r2SCAN+rVV10 run on bare Mo(110) surface, isopropanol adsorbed, 1.12 nm² cell finished: shortest adsorbate–surface O–Mo distance (O of the adsorbate, Mo of the surface) = 2.34 angstrom, largest relative C–O bond length change (elongation) in the adsorbed molecule = 4 %, q_Bader of the adsorbed molecule = -0.04 e